Formula & System & Method & Remark & Result \\
\hline
V_O complex with 2 N replacing 2 neighboring O, near the a-Al2O3/a-InGaZn4O7 interface & at a depth of 0.1 Å in amorphous Al2O3 from interface 1 & HSE06 & one site in one model; the defect moves or rebonds away from this site & net spin moment (charge state +2) 0.00 μB \\
third transition state in the aqueous oxidation of the Si-Si bond of SiF3-SiH3 (a cluster model of silicon) by HO2⁻ & 3 further explicit waters, etchant at 1 mol/L, multistep oxidation; at this point: Si-O forms and 3 H transfers & ωB97M-V/SMD//B3LYP-D4 & - & Si-Si Wiberg bond order (bond to the leaving group) 0.79; intrinsic atomic orbital charge on the central Si 1.63 e; intrinsic atomic orbital charge on the leaving Si 0.19 e; Si-O Wiberg bond order (forming bond) 0.45 \\
bare TiN(100) & ordered monolayer of the sulfonic acid C12H26O3S (R-SO3H → RSO3* + ½ H2, R = dodecyl), 4.48 molecules per nm², 2 per cell & rev-vdW-DF2 & this kind of calculation missed its lab check; such changes were mostly too negative & change in work function on coating 0.73 eV \\
an isolated pair of neutral Kr and Mo atoms & lowest electronic state found, head-on collision, by centre-of-mass energy & scalar-relativistic CCSD(T) & not checked against measurements & distance of closest approach (at 1 eV) 2.432 Å; distance of closest approach (at 10 eV) 1.760 Å; distance of closest approach (at 30 eV) 1.472 Å; distance of closest approach (at 100 eV) 1.163 Å; distance of closest approach (at 300 eV) 0.901 Å; distance of closest approach (at 1000 eV) 0.640 Å \\
insertion ZrCl4(g) + SiF2(g) → Zr(SiClF2)Cl3(g) & - & ωB97X-D3(BJ) & the bond is only partly broken in the product & Hirshfeld charge on the Zr in the product 0.51 e; Hirshfeld charge on the Si in the product 0.37 e \\
AlN & Ge_Al, charge state -1, free-carrier scattering neglected, defect concentration 1 × 10²⁰ cm⁻³ & HSE06 (partly with r²SCAN force constants) + T-matrix and Boltzmann transport & the same calculation in r2SCAN missed its lab check on dopants that give free carriers; the defect's scattering is probably a little low & lattice thermal conductivity at 300 K (perpendicular to c) 105 W/(m K); lattice thermal conductivity at 300 K (along c) 106 W/(m K) \\
gas-phase dissociative ionization e⁻ + NbEtF4 → NbF4 + C2H5⁺ + 2 e⁻ & - & ωB97M-V//ωB97X-D3(BJ) & not checked against measurements & thermochemical threshold energy at 0 K 10.16 eV \\
oxygen vacancy (V_O) in amorphous indium gallium zinc oxide with In:Ga:Zn = 2:1:2 & model 7 (161 atoms/cell), Fermi level at EC, reservoir ½O2 & r2SCAN & a learned potential made the glass; not checked against measurements & formation energy at the most stable site (charge 0) 2.43 eV \\
cleavage of adsorbed cyclo[CH(SiI3)CHCHCHCH] into adsorbed cyclopentadienyl and adsorbed SiI3 on the Si-terminated CoSi2(111) surface & - & harmonic transition-state theory on RPBE//rev-vdW-DF2 & - & log10 of the backward rate constant in s⁻¹ (300 °C, per site at unit coverages) -1.8; log10 of the reaction probability per collision from the gas (300 °C) -20.3 \\
MeOH adsorbed on dried amorphous SiO2, with strained, exposed Si and 1.4 free OH per nm² & coverage 0.69 per nm², intact & r²SCAN+rVV10 & one small patch, and a learned potential made the glass; the surface is metastable, as it has a lower form & shortest bond from adsorbate O to surface Si 1.84 Å; largest change in C-O bond length on adsorption 0.039 Å; largest change in O-H bond length on adsorption 0.012 Å; largest change in C-H bond length on adsorption -0.009 Å \\
H2 adsorbed on Ru(0001) precovered with 1.9 dmpd per nm² & 1.59 nm² cell, dmpd: 2,4-dimethylpentadienyl & r²SCAN+rVV10//rev-vdW-DF2 & the same calculation in rev-vdW-DF2 missed its lab check on clean surfaces; an adsorbed state may be short-lived; it may split as it lands; the clean surface's cell may differ in width & change in adsorption energy from the clean surface (positive if weaker) 0.36 eV \\
interstitial hydrogen in the subsurface region of stepped Ir(211) & 1.4 H/nm², most stable site at depth ≤ 2.15 Å & rev-vdW-DF2 & - & height of H above the clean surface's top atoms -1.68 Å; distance from H to the nearest Ir 1.76 Å; Bader charge of H -0.06 e \\